Within r2SCAN ΔSCF on r2SCAN+rVV10 geometries, a surface Hf atom (bonded to 6 O, and to P of the adsorbate; 3.3 Å below the adsorbate-free surface's top heavy atom) beside intact adsorbed PH3 on amorphous HfO$_{2}$ surface at a coverage of 6.7 OH per nm² (adsorbed at an areal density of 0.84/nm²) (remark: its lab check passed, but had no case like this; one small patch, and a learned potential made the glass; less sure for a transition metal in a compound) is found to have an E$_{B}$(Hf 4f7/2) − E$_{B}$(substrate Hf 4f7/2) of 0.23 eV, an initial-state term of ΔE$_{B}$(Hf 4f7/2) relative to the substrate line of 0.18 eV and a Hf 4f7/2 final-state shift vs. the substrate line of 0.05 eV.